CeRu2Si2 (space group I4/mmm) (-1% biaxial strain parallel to (001)) was studied in DFT (r2SCAN), where its total energy per atom referenced to zero strain equals 4.017 meV/atom and its average of the two in-plane principal stresses (tension taken as positive) equals -3.596 GPa.